Simulation summary

LAK on r2SCAN geometries run on SiGe (F-43m) with Al on 0.926% of the Si sites (2.2×10²⁰ cm⁻³), ordered alloy, periodic array of neutral dopants, at the undoped r2SCAN lattice, no spin-orbit coupling (remark: not checked against measurements) finished: hole–dopant coupling strength (RMS matrix element × cell volume, Δk = 0.38 Å⁻¹, 0.14 eV from the VBM) = 100 eV Å³
TASK on r2SCAN+rVV10 geometries run on V-doped 2H-MoS₂ (P63/mmc) with 2% of Mo sites substituted (3.7×10²⁰ cm⁻³), layered bulk crystal, periodic neutral dopants, pristine r2SCAN+rVV10 cell, no SOC (remark: not checked against measurements) finished: hole–dopant coupling strength (RMS matrix element × cell volume, Δk = 0.46 Å⁻¹, 0.31 eV from the VBM) = 120 eV Å³
HSE06 on r2SCAN geometries run on F-43m InP with [Si_P] = 1.2×10²¹ cm⁻³ (6.25% of P sites), periodic dopant array, charge state q = 0, cell fixed to the undoped r2SCAN+rVV10 lattice, no SOC (remark: not checked against measurements) finished: hole–dopant coupling strength (RMS matrix element × cell volume, Δk = 0.76 Å⁻¹, 0.25 eV from the VBM) = 140 eV Å³
HSE06 on r2SCAN+rVV10 geometries run on 2H-WS₂ (space group P63/mmc) doped with 2.3×10²¹ cm⁻³ tantalum occupying 12.5% of the tungsten sites, layered bulk crystal, periodic neutral dopants, pristine r2SCAN+rVV10 cell, no SOC (remark: not checked against measurements) finished: hole–dopant coupling strength (RMS matrix element × cell volume, Δk = 1.14 Å⁻¹, 0.96 eV from the VBM) = 81 eV Å³
HSE06 on r2SCAN geometries run on F-43m InP with [Mg_In] = 1.2×10²¹ cm⁻³ (6.25% of In sites), periodic dopant array, charge state q = 0, cell fixed to the undoped r2SCAN+rVV10 lattice, no SOC (remark: not checked against measurements) finished: hole–dopant coupling strength (RMS matrix element × cell volume, Δk = 0.76 Å⁻¹, 0.25 eV from the VBM) = 22 eV Å³
TASK on r2SCAN geometries run on Si3Ge (P-4m2) with In on 6.25% of the Ge sites (7.5×10²⁰ cm⁻³), ordered alloy, periodic array of neutral dopants, at the undoped r2SCAN lattice, no spin-orbit coupling (remark: not checked against measurements) finished: hole–dopant coupling strength (RMS matrix element × cell volume, Δk = 0.57 Å⁻¹, 0.32 eV from the VBM) = 150 eV Å³
TASK on r2SCAN geometries run on InAs (F-43m) with Be on 3.7% of the In sites (6.6×10²⁰ cm⁻³), periodic array of neutral dopants, at the undoped r2SCAN+rVV10 lattice, no spin-orbit coupling (remark: not checked against measurements) finished: hole–dopant coupling strength (RMS matrix element × cell volume, Δk = 0.60 Å⁻¹, 0.28 eV from the VBM) = 5 eV Å³
HSE06 on r2SCAN geometries run on F-43m SiGe with [Ga_Si] = 1.5×10²¹ cm⁻³ (6.25% of Si sites), ordered alloy phase, periodic dopants in the neutral charge state, undoped r2SCAN lattice vectors, spin-orbit effects omitted (remark: not checked against measurements) finished: hole–dopant coupling strength (RMS matrix element × cell volume, Δk = 0.80 Å⁻¹, 0.36 eV from the VBM) = 96 eV Å³
DFT (r2SCAN) run on germanium (space group Fd-3m) substitutionally doped with gallium to 8.1×10²⁰ atoms/cm³ (1.85 atomic percent), periodic neutral impurities, r2SCAN lattice of the undoped host, spin-orbit coupling neglected, conduction band minimum taken at the L point (remark: not checked against measurements) finished: hole–dopant coupling strength (RMS matrix element × cell volume, Δk = 0.64 Å⁻¹, 0.47 eV from the VBM) = 23 eV Å³
HSE06 on r2SCAN geometries run on 4H-SiC (P63mc) at a substitutional Al doping level of 7.6×10²⁰/cm³ (1.56% of Si lattice sites), neutral dopant in a periodic supercell, hexagonal site with 4 C neighbors, undoped r2SCAN lattice parameters, 3m site symmetry, without SOC (remark: not checked against measurements; another form is close in energy, and other methods may prefer it) finished: hole–dopant coupling strength (RMS matrix element × cell volume, Δk = 0.59 Å⁻¹, 0.14 eV from the VBM) = 92 eV Å³
DFT (r2SCAN) run on Si3Ge (P-4m2) with Al on 4.17% of the Si sites (1.5×10²¹ cm⁻³), ordered alloy, periodic array of neutral dopants, site beside 2 Si and 2 Ge, at the undoped r2SCAN lattice, site symmetry mm2, no spin-orbit coupling (remark: not checked against measurements; another form is close in energy, and other methods may prefer it) finished: hole–dopant coupling strength (RMS matrix element × cell volume, Δk = 0.81 Å⁻¹, 0.34 eV from the VBM) = 99 eV Å³
LAK on r2SCAN geometries run on InAs (F-43m) with C on 3.7% of the As sites (6.6×10²⁰ cm⁻³), periodic array of neutral dopants, at the undoped r2SCAN+rVV10 lattice, no spin-orbit coupling (remark: not checked against measurements) finished: hole–dopant coupling strength (RMS matrix element × cell volume, Δk = 0.60 Å⁻¹, 0.28 eV from the VBM) = 4 eV Å³
HSE06 on r2SCAN geometries run on GaAs (F-43m) with Mg replacing 3.12% of the Ga atoms (6.9×10²⁰ cm⁻³), periodic neutral impurities, r2SCAN lattice of the undoped host, spin-orbit coupling neglected (remark: not checked against measurements) finished: hole–dopant coupling strength (RMS matrix element × cell volume, Δk = 0.55 Å⁻¹, 0.27 eV from the VBM) = 40 eV Å³
TASK on r2SCAN geometries run on germanium (space group Fd-3m) substitutionally doped with boron to 3.4×10²⁰ atoms/cm³ (0.781 atomic percent), periodic neutral impurities, r2SCAN lattice of the undoped host, spin-orbit coupling neglected, conduction band minimum taken at the L point (remark: not checked against measurements) finished: hole–dopant coupling strength (RMS matrix element × cell volume, Δk = 0.48 Å⁻¹, 0.28 eV from the VBM) = 18 eV Å³
DFT (r2SCAN) run on SiGe (F-43m) with Tl replacing 3.12% of the Ge atoms (7.3×10²⁰ cm⁻³), ordered alloy phase, periodic dopants in the neutral charge state, undoped r2SCAN lattice vectors, spin-orbit effects omitted (remark: not checked against measurements) finished: hole–dopant coupling strength (RMS matrix element × cell volume, Δk = 0.57 Å⁻¹, 0.34 eV from the VBM) = 120 eV Å³
TASK on r2SCAN geometries run on Si3Ge (P-4m2) with Al on 12.5% of the Ge sites (1.5×10²¹ cm⁻³), ordered alloy, periodic array of neutral dopants, at the undoped r2SCAN lattice, no spin-orbit coupling (remark: not checked against measurements) finished: hole–dopant coupling strength (RMS matrix element × cell volume, Δk = 0.81 Å⁻¹, 0.34 eV from the VBM) = 99 eV Å³
LAK on r2SCAN geometries run on InAs (F-43m) with Mg replacing 3.7% of the In atoms (6.6×10²⁰ cm⁻³), periodic dopant array, charge state q = 0, cell fixed to the undoped r2SCAN+rVV10 lattice, no SOC (remark: not checked against measurements) finished: hole–dopant coupling strength (RMS matrix element × cell volume, Δk = 0.60 Å⁻¹, 0.28 eV from the VBM) = 6 eV Å³
LAK on r2SCAN geometries run on 4H-SiC (P63mc) at a substitutional B doping level of 3.8×10²⁰/cm³ (0.781% of Si lattice sites), neutral dopant in a periodic supercell, hexagonal site with 4 C neighbors, undoped r2SCAN lattice parameters, 3m site symmetry, without SOC (remark: not checked against measurements; another form is close in energy, and other methods may prefer it) finished: hole–dopant coupling strength (RMS matrix element × cell volume, Δk = 0.31 Å⁻¹, 0.06 eV from the VBM) = 100 eV Å³
TASK on r2SCAN geometries run on SiGe (F-43m) with Ga on 3.12% of the Si sites (7.3×10²⁰ cm⁻³), ordered alloy, periodic array of neutral dopants, at the undoped r2SCAN lattice, no spin-orbit coupling (remark: not checked against measurements) finished: hole–dopant coupling strength (RMS matrix element × cell volume, Δk = 0.57 Å⁻¹, 0.34 eV from the VBM) = 72 eV Å³
TASK on r2SCAN geometries run on GaAs (F-43m) with Ge on 3.7% of the As sites (8.1×10²⁰ cm⁻³), periodic array of neutral dopants, at the undoped r2SCAN lattice, no spin-orbit coupling (remark: not checked against measurements) finished: hole–dopant coupling strength (RMS matrix element × cell volume, Δk = 0.64 Å⁻¹, 0.34 eV from the VBM) = 57 eV Å³
r2SCAN on r2SCAN+rVV10 geometries run on 2H-MoSe2 (P63/mmc) with V on 2% of the Mo sites (3.2×10²⁰ cm⁻³), bulk layered crystal, periodic array of neutral dopants, at the undoped r2SCAN+rVV10 lattice, no spin-orbit coupling (remark: not checked against measurements) finished: hole–dopant coupling strength (RMS matrix element × cell volume, Δk = 0.44 Å⁻¹, 0.25 eV from the VBM) = 130 eV Å³
TASK on r2SCAN geometries run on Zn-doped GaN (P63mc, 1.39% of Ga sites substituted, 6.1×10²⁰ cm⁻³), periodic neutral impurities, r2SCAN lattice of the undoped host, spin-orbit coupling neglected (remark: not checked against measurements) finished: hole–dopant coupling strength (RMS matrix element × cell volume, Δk = 0.40 Å⁻¹, 0.08 eV from the VBM) = 76 eV Å³
DFT (r2SCAN) run on GaAs (F-43m) with Zn on 6.25% of the Ga sites (1.4×10²¹ cm⁻³), periodic array of neutral dopants, at the undoped r2SCAN lattice, no spin-orbit coupling (remark: not checked against measurements) finished: hole–dopant coupling strength (RMS matrix element × cell volume, Δk = 0.78 Å⁻¹, 0.29 eV from the VBM) = 61 eV Å³
r2SCAN on r2SCAN+rVV10 geometries run on Nb-doped 2H-WS₂ (P63/mmc) with 4.17% of W sites substituted (7.7×10²⁰ cm⁻³), layered bulk crystal, periodic neutral dopants, pristine r2SCAN+rVV10 cell, no SOC (remark: not checked against measurements) finished: hole–dopant coupling strength (RMS matrix element × cell volume, Δk = 0.66 Å⁻¹, 0.67 eV from the VBM) = 82 eV Å³